InGaBAl3N6 (space group Cm)
functional: DFT (PBE)
remark: doubtful: the cell and its end members may not have kept one structure
energy of mixing from InGa2Al3N6 and InB2Al3N6 in the P1 structure: 66.63 meV/atom